- 4H-SiC(0001), with one OH on each top Si atom, reaction O-H* + AlMe3 → O-AlMe2* + CH4 (first ligand exchange), 0.98 nm² cell: transition-state theory on r²SCAN+rVV10 (remark: this method missed its lab check on barriers; a lower path may exist; on the hexagonally stacked one of this polytype's two terraces) log10 of the number of barrier crossings per second per free site from the gas at 1 Torr and 100 °C 3.9, log10 of the number of barrier crossings per second per free site from the gas at 1 Torr and 200 °C 2.8, log10 of the number of barrier crossings per second per free site from the gas at 1 Torr and 300 °C 2.1, log10 of the number of barrier crossings per second per free site from the gas at 1 Torr and 400 °C 1.6, base-10 logarithm of the forward reaction rate constant (s⁻¹) from the adsorbed complex at 100 °C 7.2, base-10 logarithm of the forward reaction rate constant (s⁻¹) from the adsorbed complex at 200 °C 8.3
- single interstitial Ga atom in a-LaAlO3, charge state q = 0, lowest-energy site per supercell, averaged over supercells: DFT (r2SCAN) (remark: a learned potential made the glass; charge or spin leaves the guest in some cells) q_Bader(Ga) 0.48 e, total magnetization 1 Bohr magnetons
- c-BN, (Be_B + Mg_B) complex, global-minimum configuration found for each charge state: hybrid DFT (HSE06) (remark: the pair may not be bound; not checked against measurements) double acceptor level (-/2-) above E_v 1.85 eV, ∂(ε(-1/-2) − E_VBM)/∂P 5 meV/GPa, pressure dependence of the (-1/-2) level depth below E_C, d(E_C − E_T)/dP -2 meV/GPa
- GaAs, (S_As + H_i) complex, charge state 0, C_3v symmetry: PBEsol at r²SCAN's lattice H-Ga bond distance at the defect in the 64-site cell with one k-point 1.631 angstrom, mean bond length d_S–Ga from the defect S to its 3 nearest Ga atoms (64-atom host supercell, 1×1×1 k-mesh) 2.383 angstrom